r²SCAN gives Mo substituting for Al at the (211) twin boundary in θ-CuAl2 (substituting for Al 1.5 Å from the boundary plane, one solute atom per 0.74 nm²) (remark: not checked against measurements) a segregation energy from a substitutional site in bulk CuAl2 (negative if bound) of -0.38 eV.